[vdW-DF2] InPd2Y2, (100) film, around 8 angstroms thick, outermost palladium swapped out for copper: vacuum work function = 3.68 eV
[PBEsol] SrZn2 (P6/mmm), (11-20) surface, 11.1 Å film: vacuum work function = 3.09 eV
[HSE12s] Pd6Ge2S (#189), (10-10) surface plane, t_film = 6.0 Å: vacuum work function = 4.75 eV
[PBEsol] RhCu (I41/amd), (110) surface, 11.7 Å film: vacuum work function = 4.75 eV
[r²SCAN+rVV10] SbSe (#12), sheet, 2 monolayers (remark: doubtful): vacuum work function = 4.78 eV
[r²SCAN+SOC] Pt6Y2Si (#166), (0001) surface plane, t_film = 5.8 Å: vacuum work function = 4.79 eV
[optB86b-vdW] YPd2Si2, (100) film, about 8 Å thick, with Pt for the outermost Pd: vacuum work function = 4.47 eV
[PBEsol] Sr3Mg2Zn7 (C2/m), (100) surface, 9.3 Å film: vacuum work function = 3.09 eV
[WC] CuTiSb (#139), (001) surface plane, t_film = 13.4 Å: vacuum work function = 3.77 eV
[vdW-DF-C09] CuY2La (#123), (110) surface plane, t_film = 7.4 Å: vacuum work function = 2.31 eV
[BEEF-vdW] AlSc2Y (#99), (110) surface plane, t_film = 7.0 Å: vacuum work function = 3.41 eV
[PBEsol] AuPdSrAs2 (#129), (100) surface plane, t_film = 8.9 Å: vacuum work function = 4.08 eV
[rMS-RPBEl] Al3Zn (#123), (110) surface plane, t_film = 6.0 Å: vacuum work function = 4.42 eV
[r²SCAN+SOC] Y3Ge2Si2 (#12), (001) surface plane, t_film = 6.7 Å: vacuum work function = 2.74 eV
[HSEsol+SOC] YPdNiIn (F-43m), (110) surface, 9.3 Å film: vacuum work function = 3.39 eV
[HSE12] Pd4In3Al (P4/mmm), (110) surface, 6.6 Å film: vacuum work function = 4.58 eV